Simulation summary

| Crystal | Symmetry | System | Method | Remark | Result |
|---|---|---|---|---|---|
| Co2TaN3 | C2/m | - | PBEsol | - | lowest zone-centre optic mode frequency (negative when imaginary) -71.09 cm⁻¹ |
| HgCdSeTe | P$\bar{4}$m2, tetragonal | ordering with Pmm2 symmetry, 33% of pairs unlike | r2SCAN | - | ΔE relative to the P$\bar{4}$m2 configuration 0.143 meV/atom |
| NaScAs$_2$O$_7$ | C2, monoclinic | (001)-plane biaxial strain: +2%, cell clamped out of plane | HSE06 | - | computed energy band gap 5.61 eV |
| MgZn$_2$SeTe$_2$ | P3m1, trigonal | - | HSE06 | - | computed energy band gap 1.50 eV |
| calcium copper oxide (Ca$_2$CuO$_3$) | Immm, orthorhombic | at a pressure of 15 GPa | WC | - | density of states within about 0.2 eV of the Fermi energy 0.111 states/eV per atom |
| MnAl intermetallic | P4/mmm, tetragonal | uniaxial strain ε = -1.5% along [001] | LDA | - | magnetic moment 1.01 μB/atom |
| strontium calcium palladium oxide (SrCaPd$_2$O$_6$) | Amm2, orthorhombic | uniaxial strain ε = -2.4% along [010] | LAK | - | hole effective mass (harmonic mean over directions) 2.161 m₀ |
| Mg2CoAl | P63/mmc | - | HISS | without LO-TO splitting | highest phonon wavenumber at q = 0 (without LO–TO splitting) 360 cm⁻¹ |
| D022 TiAl$_3$ | - | - | LAK | - | density of states within about 0.2 eV of the Fermi energy 0.402 states/eV per atom; average band velocity magnitude at E$_F$ 5.117 10⁵ m/s |
| 1T-Gd$_2$CCl$_2$ | P$\bar{3}$m1, trigonal | - | HSE06+D3(BJ) | - | magnetic moment 2.80 μB/atom |
| Si5S6 | C2/m | +1.6% uniaxial strain along [100] | PBEsol | - | computed energy band gap 0.00 eV |
| Ge$_4$SPoTe$_2$ | Fmm2, orthorhombic | biaxial ε$_∥$ = +1.6%, (001) plane | HSE06 | - | cell volume per atom 27.5 Å³ per atom |